Simulation summary

formula; space group; case; functional; remark; result
amorphous In-Ga-Zn-O (In:Ga:Zn = 1:3:2); -; "Ga atom (neighbours O at 1.85, 1.87, 1.92 and 1.97 Å; H at 1.75 Å; nearest metal Zn at 2.86 Å; 1.75 Å from the defect) at interstitial H (charge -1; as H on metal; nearest metals Ga at 1.8 Å, Zn at 1.8 Å, Zn at 2.8 Å, In at 2.9 Å and Ga at 3.1 Å)"; r2SCAN; "such values missed their lab check; a learned potential made the glass; usually not the lowest form at this charge"; "⁷¹Ga quadrupolar coupling constant C_Q 7.0 MHz; quadrupole asymmetry parameter η 0.44"
Ge4SeS3; P-1, no. 2; erbium at the germanium position, ordered-alloy cell, site 2i, S coordination number 3, mean interatomic distance to these S atoms 2.44 Å; r2SCAN+rVV10 with HSE06 band edges; "a further charge may be stable; this method missed its lab check"; "highest stable defect charge state 1 e; minimum stable charge state 0.00 e"
reaction NiCl2* + Si* → NiCl* + SiCl* on Ni/Si-terminated NiSi(010) (axes b < a < c); -; -; harmonic transition-state theory on optB88-vdW//rev-vdW-DF2; "the same calculation in rev-vdW-DF2 missed its lab check on barriers; the barrier may be too low, as DFT didn't follow the whole path"; "log10 of the forward rate constant in site⁻¹ s⁻¹ at 200 °C and unit coverages 10.0; log10 of the forward rate constant in site⁻¹ s⁻¹ at 300 °C and unit coverages 10.4; log10 of the forward rate constant in site⁻¹ s⁻¹ at 400 °C and unit coverages 10.8; log10 of the reverse rate coefficient in s⁻¹ per surface site at 300 °C, for unit coverages of the reacting species 5.0"
monoclinic gallium(III) oxide; -; aluminum at the gallium position complexed with magnesium at the gallium position, charge 0, spin 1/2, on the Ga site with 6 O at a mean 2.00 Å and the Ga site with 6 O at a mean 2.00 Å, about C1 symmetry, nucleus: O with 1 Ga at 1.93 Å, 1 Al at 2.00 Å and 1 Mg at 2.17 Å, with the most spin; PBEsol on HSE06 geometries; -; "isotropic hyperfine interaction with the oxygen-17 nucleus -21.7 MHz; anisotropic part b of the ¹⁷O hyperfine interaction (A∥ = a_iso + 2b) -75.1 MHz; nuclear quadrupole coupling constant of ¹⁷O -6.30 MHz; N↑ − N↓ in the atom's Voronoi cell 0.513 electrons"
wurtzite-type ZnS with calcium substituted on 33.3% of the cation sites; -; stress-free, Zn32Ca16S48 SQS supercell, one configuration; r2SCAN; the same calculation in HSE06 missed its lab check; computed E_gap (counting any defect levels) 2.77 eV
rutile tin dioxide; -; indium at the tin position complexed with indium at the tin position, charge -1, spin 1/2, about Cs symmetry, nucleus: In with 6 O at 2.09 to 2.25 Å, part of the defect, 2.25 Å from the atom with the most spin; PBEsol on HSE06 geometries; -; "NQCC of ¹¹⁵In 127 MHz; N↑ − N↓ in the atom's Voronoi cell -0.004 electrons"
reaction Ta(N(CH3)2)5(NH3)* → Ta(HN(CH3)2)(N(CH3)2)4(NH2)* on N-terminated ε-TaN(10-11); -; -; rev-vdW-DF2; "this method missed its lab check; further bonds break past the saddle"; activation energy from the adsorbed reactant 0.40 eV
wurtzite Al0.67Sc0.33N(0001) capacitor with short-circuited Pt(111) electrodes; -; 8 cation planes thick, ordered alloy with zigzag chains of the rarer cation, fcc Pt strained to fit the film, abrupt single-domain model, polarized from bottom to top, with one N vacancy in the layer of cation plane 2 from the bottom, one per 55 Å², neutral cell; LDA on r2SCAN+rVV10 geometries; not checked against measurements; uncorrected vacancy formation energy referenced to N2 at 0 K 3.71 eV
clean GaN(0001) with N adatoms, strained by −1.5% in its plane; -; reaction 2 N (adatoms) → N2(g) (desorption of a group V dimer) at two adatoms in neighbouring hollows (bare N and bare N), not counting the cost of moving one adatom there from the 2×2 pattern, 1.02 nm² cell; RPBE//r2SCAN+rVV10; "not checked against measurements; a spin crossing wasn't calculated; a structure isn't fully relaxed; its electronic state is in doubt; the forward barrier counts from a state in which a bond has already changed; the path was followed in a higher electronic state"; activation energy from an intermediate 2.84 eV
Pca2_1 Hf0.5Zr0.5O2(001) ferroelectric capacitor with RuAl(110) top and bottom electrodes in short circuit; -; thickness 8 cation planes, ordered alloy, CsCl-structured RuAl at the film's in-plane lattice, abrupt single-domain model, polarization from the cubic fluorite reference, 1/2 N per outermost cation added at the top interface, P pointing up, toward the top interface; PBEsol on r2SCAN+rVV10 geometries; the same calculation in HSE06 missed its lab check; "electron injection barrier at the electrode from which the polarization points away 1.39 eV; electron Schottky barrier height with polarization pointing toward the interface 1.23 eV; p-type Schottky barrier with polarisation pointing away from the interface 2.66 eV; p-type SBH (polarization into the interface) 2.82 eV"
thermal ALD of Ti5Si3 on Si/Ti-terminated Ti5Si3(0001) from Ti(CH3)Cl3, then SiH3N(CH3)2; -; doses: 10 Pa for 2 s then 100 Pa for 10 s, with 5 s purges; a mean-field microkinetic model on RPBE//rev-vdW-DF2 (worse than guessing on published processes); "this model missed its lab check; growth from the precursor alone may be false; the model has no sink for the precursor's carbon, so any that stays limits growth; saturation is unsure, as dense layers rebuild the surface; self-limited growth; not yet steady"; "net Si growth per cycle at 200 °C 0.50 atoms/nm²; net Ti growth per cycle at 200 °C 0.60 atoms/nm²"
interstitial nitrogen just below the aluminum-terminated (001) surface of θ-phase CuAl2; -; N coverage 9.6 atoms/nm² (7 per cell), most weakly bound atom at its most stable site 2.15–5 Å below the surface, the rest staying adsorbed; r2SCAN+rVV10 on rescaled rev-vdW-DF2 geometries; "the same calculation in rev-vdW-DF2 missed its lab check on pure metals; the layer reconstructs the surface, and other reconstructions may be lower; a whole plane shifted sideways, so it may depend on the slab's size; metastable, as a structure with another adatom moved lies lower; reference state: metastable, as a structure with another adatom moved lies lower"; ΔE vs. N(ads) -0.24 eV
Pd in place of one Si atom in the top plane of the Si-terminated CoSi2(111) surface; -; -; rev-vdW-DF2; "this method missed its lab check on pure metals; the thin clean slab is slightly more stable with its upper planes slid"; "E_sub (Pd replacing Si, solid Pd and Si as references) 1.05 eV; solute segregation energy (zero at the corresponding site 6.1 Å deep, negative where this site is more stable) 0.27 eV"
monoclinic ZrO2; P21/c; F on O's site next to N on O's site, charge -1, spin 1/2, on the O site with 4 Zr at a mean 2.21 Å and the O site with 3 Zr at a mean 2.09 Å, about C1 symmetry; DD-PBE0 on HSE06 geometries; -; "combined contribution of all fluorine atoms to the net spin magnetisation 0.01 electrons; combined contribution of all nitrogen atoms to the net spin magnetisation 0.00 electrons; combined contribution of all oxygen atoms to the net spin magnetisation 0.30 electrons; combined contribution of all zirconium atoms to the net spin magnetisation 0.69 electrons"
rutile (titanium dioxide); -; palladium at the titanium position, charge +2, spin 1, about Cs symmetry, nucleus: O with 1 Pd at 1.94 Å and 2 Ti at 2.14 to 2.18 Å, with the most spin, mean of 2 alike; HSE06; a lower, rearranged state exists; "¹⁷O HFC principal value A_ii (lowest in magnitude) 31.7 MHz; oxygen-17 hyperfine interaction tensor eigenvalue with the middle absolute value 37.0 MHz; ¹⁷O principal hyperfine coupling constant (largest in magnitude) -151 MHz; core contribution to the ¹⁷O Fermi contact term 55.3 MHz"
reaction TiCpCl3* → TiCl3* + (Cp)* on Si-terminated C54-TiSi2(111) precovered with 13.9 H per nm²; -; 1.36 nm² of surface per periodic cell; rev-vdW-DF2; "this method missed its lab check on clean surfaces' barriers; the surface itself rearranges; may include a further rebuilding of the surface; the path may rise further; a lower path may have been missed; only an estimate, as no saddle converged"; "activation energy from the adsorbed reactant 1.97 eV; E_TS − E(gas-phase reactant) 1.39 eV"
(2×1) O overlayer of 0.5 ML coverage on Mo(110), O in threefold hollows; -; one impact of a neutral 50 eV Ar atom, 0° incidence, line of flight 0.72 Å from O located 1.1 Å above the top and 0.97 Å from Mo located 0.1 Å under the top, surface temperature 0 K, at the frame of greatest force on the projectile; PBEsol on r2SCAN geometries; "not checked against measurements; one trajectory, not a mean"; potential energy relative to the slab at rest and the projectile at infinity 30.85 eV
pristine AlN(10-10); -; "C atom (in C4H10AlO; bonded to 3 H and C; one of 2 alike) of reacted AlMe2(OiPr) (split into C4H10AlO (on Al and N) and CH3 (on Al)), surface concentration Γ = 0.59 nm⁻²"; PBEsol ΔSCF on r2SCAN+rVV10 geometries; "its lab check passed, but had no case like this; other products may be lower"; E_B(C 1s) (adsorbate-free surface E_vac = 0, calibrated to one experimental line) 289.76 eV
the reaction Ru(dmbd)(CO)3* → Ru(CH3C(CH2)C(CH2)CH2)(CO)3* + H* on Al-terminated RuAl(100) precovered with 4.3 C2H5 per nm²; -; 1.61 nm² cell, dmbd: 2,3-dimethylbutadiene; harmonic transition-state theory on optB88-vdW//rev-vdW-DF2; "the same calculation in rev-vdW-DF2 missed its lab check on clean surfaces' barriers; may be too fast, as any rise to the separated fragments isn't counted"; "log10 k_fwd (s⁻¹) at 200 °C -5.4; log10 k_fwd (s⁻¹) at 300 °C -2.6; log10 k_fwd (s⁻¹) at 400 °C -0.7; decadic logarithm of the reactive sticking coefficient at 300 °C in the absence of blocking by the layer -14.0"
titanium monosilicide (TiSi); Pnma, no. 62; Co dissolved, chemical potentials bounded by the elemental phases or spontaneous vacancy formation, competing compounds not considered; optB86b-vdW on r2SCAN geometries; not checked against measurements; "equilibrium activation energy for diffusion by the interstitial mechanism, relative to its most stable site (Ti-rich limit) 3.63 eV; equilibrium activation energy for diffusion by the interstitial mechanism, relative to its most stable site (Si-rich limit) 2.42 eV"
ZrO2/SiO2/Si(001); -; "Si atom (bonded to 4 Si at 2.37 to 2.40 Å; 6.7 Å from the defect's centre; 1.6 Å into the Si from the Si/SiO2 interface at the channel's upper face) at interstitial H (charge -1; 2.7 Å into the amorphous SiO2 from the SiO2/ZrO2 interface nearest the channel's upper face) in a stack"; HSE06 ΔSCF; "atoms' shifts narrowly missed their lab check; one small model of the interface; the frozen core made Si's shifts 12% too large in test molecules"; ΔBE (Si 2p, same atom, with defect minus without) -0.03 eV
bare W(110); -; C atom (bonded to 3 H and C) of intact adsorbed Pt(MeCp)Me3, coverage 0.88 per nm²; r2SCAN ΔSCF on r2SCAN+rVV10 geometries; "not checked against measurements; partly dissociated, with a bond stretched by over 18%; at best metastable, as a reacted form is lower"; "core-level C 1s binding-energy shift (relative to C bonded to 3 H and C in gaseous Pt(MeCp)Me3, after adding the adsorbate-free surface's work function) -1.04 eV; initial-state part of the C 1s shift (relative to C bonded to 3 H and C in gaseous Pt(MeCp)Me3, after adding the adsorbate-free surface's work function) 1.36 eV; final-state (screening) part of the C 1s shift (relative to C bonded to 3 H and C in gaseous Pt(MeCp)Me3, after adding the adsorbate-free surface's work function) -2.40 eV"
near-interface V_O–F complex for SiO2 on Si0.75Ge0.25(001) pseudomorphically strained to Si; -; 0.3 Å deep in Si0.75Ge0.25, measured from interface 1; HSE06; "one site in one model; this method missed its lab check"; defect transition level (+1/-1) above E_V of Si0.75Ge0.25 0.68 eV
a parallel bilayer of GaSe-type InTe sliding from AbbA BccB to AbbA CaaC stacking; -; sites lettered from the bottom, anions in capitals; rev-vdW-DF2; "not checked against measurements; sensitive to the choice of valence shells"; "γ_DW (shear, Frenkel-Kontorova) 0.660 eV/nm; energy per unit length of a tensile strain soliton (FK model) 1.082 eV/nm; width of a tensile stacking boundary according to the Frenkel-Kontorova model 5.24 nm"